DFT results

## a free-standing (101) film of 6 cation layers cut from tetragonal (P42/nmc) ZrO2, indexed on a 3.6 × 3.6 × 5.2 Å cell, bare, doped with 1 Sr for Zr and 1 O vacancy per 45 Å² cell, dopants in the middle layers
PBEsol on r2SCAN+rVV10 geometries results
remark: not checked against measurements; the doped film is only metastable
dissolution energy of rocksalt SrO with displaced host cations forming monoclinic ZrO₂: 0.068 eV per Sr
absolute difference in vacuum-level step between the doped and undoped films: 0.14 eV